Task: estimate the PET-MAD-S 1.6 (machine-learned potential) result for Ba2Pb3SnS6 [C2].
Answer: highest zone-centre vibration of the computed cell 245.5 cm⁻¹

Q: What does GGA-PBEsol give for InHF2 [C2/m]?
A: The highest zone-centre vibration of the computed cell is 1445 cm⁻¹.

Task: estimate the HSE result for LiAgNb2O6 [R3].
Answer: highest zone-centre vibration of the computed cell 916.6 cm⁻¹

Task: estimate the MACE-MPA-0 (machine-learned potential) result for GeSi3 [C2/m].
Answer: highest zone-centre vibration of the computed cell 412.2 cm⁻¹

Task: estimate the GGA-PBEsol result for Zn2STe [I-42d].
Answer: highest zone-centre vibration of the computed cell 301.9 cm⁻¹

Task: estimate the PET-OMAD-S (machine-learned potential) result for WC-type ZrSe [P-6m2].
Answer: highest zone-centre vibration of the computed cell 244.6 cm⁻¹

Q: What does HSE06+D3 give for LuScS2BrCl [Pmm2]?
A: The highest zone-centre vibration of the computed cell is 356.0 cm⁻¹ and the energy of mixing from LuScS2Br2 and LuScS2Cl2 in the Pmm2 structure is 4.360 meV/atom.

Task: estimate the EAM (force field) result for TaNi2 [Fd-3m].
Answer: highest zone-centre vibration of the computed cell 418.2 cm⁻¹